Simulation summary

With hybrid DFT (HSE06), we obtain for Ba3FeSb2O6(10-10) (space group P-3m1) (film 15.0 angstroms in thickness) (remark: not the ground state) a net magnetic moment of 0.4 μB per atom.

With DFT (r2SCAN), we obtain for the (110) surface of Ti5Co4Al (space group P4/mmm) (6.1 Å film) (remark: doubtful) a net magnetic moment of 0.1 μB per atom.

With r2SCAN+rVV10+SOC, we obtain for CrSeI (space group Pmmn) a net magnetic moment of 1.0 μB per atom.

With DFT-PBEsol, we obtain for TiCo3(0001) (space group R-3m) (film 18.4 angstroms in thickness) a net magnetic moment of 0.7 μB per atom.

Calculations on monoclinic NiWO4 with SCAN+rVV10 (remark: not the ground state) yield a net magnetic moment of 0.3 μB per atom.

With SOGGA, we obtain for a (100) film of TiMn2Ga3 (about 8 Å thick ({110} on the underlying tetragonal axes), with Sn for the outermost Ga) a net magnetic moment of 0.8 μB per atom.

Calculations on MnFe2Ni(110) (space group P4mm) (film 5.2 angstroms in thickness) with HISS yield a net magnetic moment of 2.8 μB per atom.

Calculations on FePtCuNi2 (space group Pm) with DFT (r2SCAN) yield a net magnetic moment of 0.9 μB per atom.

With hybrid DFT (HSE06), we obtain for Ir2Co (space group I4/mmm) a net magnetic moment of 0.6 μB per atom.

With r2SCAN+rVV10, we obtain for Ir2BiO6 (space group P-31m) (remark: not the ground state) a net magnetic moment of 0.3 μB per atom.

With hybrid DFT (HSE06), we obtain for Sr2NiF6 (space group P-3m1) a net magnetic moment of 0.2 μB per atom.

With hybrid DFT (HSE06), we obtain for the (11-20) surface of Mn2ZnC (space group R-3m) (4.2 Å film) a net magnetic moment of 1.6 μB per atom.

Calculations on FeRuCo8Cu6 (space group Fmmm) with DFT-PBEsol yield a net magnetic moment of 1.0 μB per atom.

With AM05, we obtain for ZnVO3(001) (space group Pnma) (film 7.5 angstroms in thickness) a net magnetic moment of 0.2 μB per atom.

With TM, we obtain for SmCuSi (space group P6_3/mmc) a net magnetic moment of 1.8 μB per atom.

Calculations on ErTiSi (space group P4/nmm) with DFT-PBEsol yield a net magnetic moment of 0.9 μB per atom.

Calculations on BaCrS3 (space group P6_3/mmc) with hybrid DFT (HSE06) yield a net magnetic moment of 0.4 μB per atom.

Calculations on FeCoPt6Cu8 (space group P-1) with HISS yield a net magnetic moment of 0.4 μB per atom.

Calculations on Co2Pt3(110) (space group I4/mmm) (film 5.7 angstroms in thickness) with DFT (r2SCAN) yield a net magnetic moment of 1.1 μB per atom.

With DFT (r2SCAN), we obtain for the (010) surface of GdSeO3Cl (space group Pnma) (7.0 Å film) a net magnetic moment of 1.2 μB per atom.

With r2SCAN+rVV10, we obtain for V5Mn6Ge(010) (space group Cmmm) (film 18.1 angstroms in thickness) (remark: doubtful) a net magnetic moment of 0.5 μB per atom.

Calculations on MnPd3Ga2(110) (space group P4/mmm) (film 4.4 angstroms in thickness) with DFT (r2SCAN) yield a net magnetic moment of 0.8 μB per atom.

Calculations on the (110) surface of Fe5Pt3PdNi (space group P4mm) (7.5 Å film) with hybrid DFT (HSE06) yield a net magnetic moment of 1.9 μB per atom.

Calculations on Fe5Sb4 (space group I4/m) with DFT-PBEsol yield a net magnetic moment of 0.8 μB per atom.